Calculations on monoclinic Ti2CeLaBa2N6 (#4) with HSE06 yield a calculated bandgap of 1.97 eV. With r2SCAN, we obtain for Sr4Al6WO16 (I-43m) a calculated bandgap of 4.16 eV. With r2SCAN+rVV10, we obtain for tetragonal GaInZnS4 (#82) a calculated bandgap of 2.39 eV. Calculations on monoclinic Cd2SbBr2 (#4) with HSE06 yield a calculated bandgap of 1.74 eV. Calculations on InSbO3 (R-3) with HSE06 yield a calculated bandgap of 4.06 eV. Calculations on Dy12Ti2Si10O41 (C2/m) with HSE06 (remark: 4f levels left out) yield a calculated bandgap of 4.62 eV. With r2SCAN, we obtain for InAl11O17 (P63/mmc) a calculated bandgap of 4.05 eV. Calculations on hexagonal cesium arsenide (#185) with HSE06 yield a calculated bandgap of 0.67 eV. Calculations on monoclinic As2SeS2 (#12) with r2SCAN+rVV10 yield a calculated bandgap of 1.04 eV. Experiment gives As2SeS2 (amorphous) an optical gap of 1.79 eV (298 K, photon energy where absorption coefficient is about 8 cm-1, optical transmission). Calculations on orthorhombic SnAu2BaSe4 (#50) with HSE06 yield a calculated bandgap of 1.97 eV. Calculations on tetragonal TiLuSi (#129) with PBEsol yield a calculated bandgap of 0.00 eV. With r2SCANh, we obtain for monoclinic GaHgO2 (#12) a calculated bandgap of 1.98 eV.